Relaxed structures from a DFT study of the aqueous cleavage of the Si-O bond of SiF3-OSiH3 (a cluster model of SiO2) by HF2⁻; 1 further explicit water

They can include metastable forms and fragments. Learned potentials proposed many of the starting structures.

The reactants' complex (5 F, 6 H, 2 O and 2 Si atoms, charge -1, singlet), relaxed in B3LYP-D4 in a continuum of water:
15
pbc="F F F"
F 1.012 -0.814 -0.526
Si 0.801 0.096 0.751
F 1.963 -0.232 1.777
F -0.57 -0.285 1.444
O 0.83 1.625 0.362
Si 0.503 3.099 -0.326
F -1.146 -3.346 0.018
F 0.642 -3.087 1.444
O -2.065 -1.301 -1.376
H 0.249 2.898 -1.769
H -0.688 3.667 0.342
H 1.686 3.959 -0.114
H -0.188 -3.201 0.78
H -1.339 -1.017 -1.949
H -1.692 -2.06 -0.857

The products' complex (5 F, 6 H, 2 O and 2 Si atoms, charge -1, singlet), relaxed in B3LYP-D4 in a continuum of water:
15
pbc="F F F"
F -2.122 -1.354 -1.442
Si -1.933 -0.032 -0.401
F -3.268 -0.43 0.53
F -0.883 -0.95 0.561
O 1.83 0.554 -0.045
Si 2.106 -0.357 1.336
F -2.84 0.916 -1.463
F -1.552 1.337 0.506
O -0.384 0.437 -1.477
H 3.516 -0.153 1.751
H 1.213 0.054 2.441
H 1.882 -1.765 0.956
H 0.471 0.472 -0.955
H 2.2 1.451 -0.085
H -0.237 -0.18 -2.213

An intermediate (5 F, 6 H, 2 O and 2 Si atoms, charge -1, singlet), relaxed in B3LYP-D4 in a continuum of water:
15
pbc="F F F"
F -0.57 2.793 -1.303
Si 0.446 1.688 -0.654
F 0.595 2.667 0.727
F 2.053 1.845 -0.913
O -0.149 0.426 0.258
Si -0.455 0.274 1.888
F 0.319 0.761 -2.055
F 0.97 -3.553 -0.432
O -0.701 -1.888 -1.115
H -1.474 1.254 2.329
H 0.787 0.435 2.678
H -0.98 -1.099 2.067
H 0.302 -2.87 -0.718
H -0.643 -1.716 -2.069
H -0.499 -1.019 -0.688

An intermediate (5 F, 6 H, 2 O and 2 Si atoms, charge -1, singlet), relaxed in B3LYP-D4 in a continuum of water:
15
pbc="F F F"
F -2.041 0.142 0.924
Si -1.049 1.321 0.242
F -2.146 2.569 0.472
F -0.328 1.588 1.748
O 0.239 -0.077 -0.043
Si 1.766 0.11 -0.741
F 0.117 2.321 -0.481
F -1.677 0.964 -1.289
O -0.377 -2.45 0.778
H 1.635 0.576 -2.135
H 2.587 1.032 0.066
H 2.352 -1.25 -0.712
H -1.265 -2.713 0.485
H -0.031 -1.007 0.274
H 0.218 -3.124 0.411

An intermediate (5 F, 6 H, 2 O and 2 Si atoms, charge -1, singlet), relaxed in B3LYP-D4 in a continuum of water:
15
pbc="F F F"
F -1.371 0.623 1.981
Si -0.839 1.244 0.496
F -2.328 2.048 0.318
F -0.138 2.602 1.218
O 0.598 0.282 0.6
Si 1.901 0.193 -0.371
F -0.406 1.769 -1.071
F -1.684 -0.193 -0.314
O -0.893 -2.428 -0.186
H 1.589 -0.377 -1.711
H 2.567 1.508 -0.579
H 2.891 -0.713 0.274
H -1.222 -1.38 -0.238
H -0.284 -2.531 0.571
H -0.383 -2.649 -0.989

An intermediate (5 F, 6 H, 2 O and 2 Si atoms, charge -1, singlet), relaxed in B3LYP-D4 in a continuum of water:
15
pbc="F F F"
F 0.608 -1.122 -1.452
Si -0.094 -0.817 0.049
F -1.586 -1.29 -0.553
F 1.447 -0.516 0.69
O -0.4 0.868 -0.234
Si 0.608 2.149 0.067
F -0.717 -0.857 1.613
F -2.538 1.539 -1.285
O 0.266 -2.758 0.368
H -0.125 3.362 -0.371
H 0.919 2.271 1.511
H 1.869 2.046 -0.705
H -1.699 1.226 -0.866
H 1.025 -3.108 -0.13
H 0.417 -2.992 1.3

An intermediate (5 F, 6 H, 2 O and 2 Si atoms, charge -1, singlet), relaxed in B3LYP-D4 in a continuum of water:
15
pbc="F F F"
F 0.113 0.773 -1.847
Si -0.766 -0.106 -0.702
F -2.155 -0.173 -1.626
F -1.214 1.321 0.062
O 0.952 0.026 0.321
Si 2.372 0.819 -0.172
F -0.156 -1.544 -1.343
F -3.18 -0.307 2.141
O -1.377 -0.983 0.68
H 2.877 0.176 -1.398
H 2.089 2.252 -0.376
H 3.318 0.629 0.95
H -2.427 -0.578 1.519
H 0.902 -0.359 1.212
H -1.348 -1.945 0.578
